DFT results

the aqueous Zr(OH)3-OZr(OH)3 + HF2⁻ reaction (Zr–O cleavage, ZrO2 cluster model) (6 additional explicit waters, etchant concentration 1 mol/L, via initial coordination of the entering group to the metal) was studied in ωB97M-V/SMD//B3LYP-D4 (remark: this method missed its lab check; includes the metal's uptake of water; the metal may hold too few waters; forms with a further bridge, which can be much lower, were left out), where its Gibbs free energy of the product complex relative to the separated reactants at 25 °C equals -134.5 kJ mol⁻¹.
Within LAK ΔSCF on r²SCAN geometries, a Zn atom (with a share of the trapped electrons; neighbours O at 1.96, 2.04 and 2.10 Å; nearest metal Ga at 2.44 Å; 3.69 Å from the defect) at interstitial H (charge -1; as a hydroxyl; nearest metals Ga at 2.4 Å, Zn at 2.5 Å, Zn at 2.5 Å, Zn at 2.7 Å and Zn at 2.7 Å) in Ga-Zn-O in the amorphous phase (Ga:Zn at. ratio 1:2) (remark: not checked against measurements; a learned potential made the glass; metals trap two of the electrons, and in HSE06 such forms are almost never as stable as charge +1; includes a lasting rearrangement of the glass; without the cell's charged background, about 0.2 eV higher per unit of positive charge) is found to have a core-electron binding energy shift ΔCEBE of Zn 2p from the Zn mean in the defect-free film of 0.20 eV.
Within DFT (r2SCAN), an O atom (bonded to 2 In and 1 Zn; 2.38 Å from the defect) at an O vacancy (charge +2; the missing O was bonded to 1 Ga and 3 Zn; nearest metals Zn at 2.4 Å, Zn at 2.5 Å, Zn at 2.6 Å, Ga at 2.7 Å and In at 3.1 Å) in amorphous mixed oxide of indium, gallium and zinc in the atomic proportions 3:2:1 (remark: such values missed their lab check; a learned potential made the glass) is found to have a nuclear quadrupole coupling constant C_Q of ¹⁷O of 5.24 MHz and an asymmetry ηQ of the quadrupole coupling tensor of 0.30.
An In atom (bonded to 5 O and 1 H; to 5 O without the defect; 2.08 Å from the defect) at interstitial H (charge -1; as H on metal; nearest metals In at 1.8 Å, In at 2.1 Å, In at 2.4 Å, Zn at 3.0 Å and Zn at 3.1 Å) in In-Zn-O in the amorphous phase (In:Zn at. ratio 2:1) was studied in DFT (r2SCAN) (remark: not checked against measurements; a learned potential made the glass; usually not the lowest form at this charge; without the cell's charged background, about 0.2 eV higher per unit of positive charge; with the core hole its sign may differ), where its initial-state chemical shift of the In 1s binding energy from its mean in the defect-free film equals -0.21 eV and its In 1s BE shift (initial state only, same atom, defective minus pristine) equals -0.17 eV.
The etch step (*Si)2(*SiH)Si• + PF5(g) → (*Si)2(*SiH)SiF + PF4(g) (the dangling bond taking F from PF5) on (2×1) Si(100) with one hydrogen atom chemisorbed on each atom of the surface dimers (periodic slab with a lateral area of 1.18 nm²) was studied in HSE06-D3(BJ)//r²SCAN+rVV10 (remark: its k-points omit Γ, so the gap may be too wide; other bonds change too), where its calculated thin-slab bandgap (transition state, surface states included) equals 0.74 eV.
NiCp adsorbed on Ni/Si-terminated NiSi(111) precovered with 10.4 O per nm² (1.16 nm² cell) was studied in optB88-vdW//rev-vdW-DF2 (remark: the same calculation in rev-vdW-DF2 missed its lab check on clean surfaces; the layer has a lower arrangement that the search missed; the search may have missed a lower arrangement of the layer; may include a further rebuilding of the surface), where its ΔEf (vs. Ni(s), CH4(g), H2(g)) equals 4.91 eV and its coverage-induced change in adsorption energy from the clean surface (positive if weaker) equals 0.84 eV.
Within r²SCAN+rVV10, the reaction O-H* + Sn(NMe2)4 → O-Sn(NMe2)3* + HNMe2 (first ligand exchange) on monoclinic ZrO2(-111) bearing 4.5 bridging OH per nm² (hydroxylated) (periodic cell with a 1.33 nm² cross section) (remark: charges from the smooth valence density) is found to have a Bader charge on the reacting H atom in the transition state of 0.57 e, a Bader charge on the reacting Sn atom in the transition state of 2.14 e and a Bader charge on the reacting N atom in the transition state of -1.23 e.
Vanadium (V, which isn't a vacancy) on Ti's site in rutile TiO2 (P42/mnm) (charge 0, spin 1/2, about C2v symmetry) was studied in DD-PBE0 on HSE06 geometries (remark: its structure isn't quite that of the measured centre), where its total spin population on the O atoms equals -0.01 electrons, its total spin population on the Ti atoms equals 0.06 electrons and its total spin population on the V atoms equals 0.95 electrons.
the reaction Ru(cymene)(tmm)* → Ru(tmm)* + cymene* on Ru(0001) precovered with 7.5 O per nm² (1.59 nm² cell, cymene: p-cymene, tmm: trimethylenemethane) was studied in RPBE//rev-vdW-DF2 (remark: the path may rise further; only an estimate, as no saddle converged; the reactant is unbound in this method, so this means little), where its forward barrier Ea,fwd, referenced to the adsorbed reactant equals 2.09 eV.
Within DFT (r2SCAN), a regular Si atom (as a self-trapping site) near the interface of monoclinic HfO2(001) on amorphous SiO2 (0.6 Å from interface 1 in a-SiO2, coordinated by 4 O) (remark: one site in one model; a metastable level in HSE06; the carrier is trapped on other atoms nearby; involves a charge at which the stack's own anions bond to each other; the same calculation in HSE06 missed its lab check) is found to have a thermodynamic transition level ε(+2/+1) referenced to the valence band maximum of monoclinic HfO2 of 0.33 eV.
a near-interface V_O–F complex for a-Al2O3 on SnO(001) (2.7 Å from interface 1 on the SnO side) was studied in r²SCAN+rVV10 (remark: one site in one model; shallow levels aren't counted), where its sole stable charge state within the SnO band gap equals 1 e.
Within DFT (r2SCAN), a hydrogen–carbon defect pair (H_i–C_O) in ordered Hf0.5Zr0.5O2 (Pc, monoclinic) (O position, neighbour shell 2 Hf + 1 Zr averaging 2.11 Å, spin moment 1 μB at q = +2, 0 μB at q = +1, metastable at q = +1) (remark: it has rearranged away from the named sites; one charge is never the lowest (negative U); such values missed their lab check) is found to have an emission FWHM at 0 K for electron capture in charge state +2 of 0.54 eV.